We ran DFT-HSE06 on hexagonal ordered In₀.₂₅Sc₀.₇₅N (space group P6̄m2, no. 187) and found that its computed E_g (direct) is 2.391 eV.
We ran r²SCAN0 on orthorhombic ordered CsTlBr₁.₅Cl₁.₅ (space group Fmm2, no. 42) (+1.6% [010] uniaxial strain) and found that its computed E_g (direct) is 2.920 eV.
We ran DFT-PBEsol on Ga2AlAs3 (space group Imm2) (+1.6% uniaxial strain along [010]) and found that its mean atomic volume is 23.2 Å^3/atom.
We ran DFT-PBEsol on a two-dimensional crystal of GeSe (+1% equibiaxial in-plane strain) and found that its valence band maximum below the vacuum level is 4.44 eV.
When orthorhombic Mo₂Ti₂CN (space group Imm2, no. 44) ((100) in-plane biaxial strain of -1.6%) is calculated with PET-OMat-S (machine-learned potential), the mean atomic volume is 12.4 Å^3/atom.
We ran DFT-HSE06 on a two-dimensional crystal of ReVS₄ (+2% equibiaxial in-plane strain) and found that its valence band maximum below the vacuum level is 6.01 eV.
When trigonal Al₂InSb₃ (space group P3m1, no. 156) (+1.5% [11̄00] uniaxial strain) is calculated with GW (G₀W₀@PBE), the computed E_g (direct) is 0.855 eV.
When rhombohedral AlBi₃O₆ (space group R3, no. 146) is calculated with PBE+D3(BJ) (remark: doubtful: it includes the strain energy of another functional's geometry), the formation energy per atom is -1.60 eV per atom.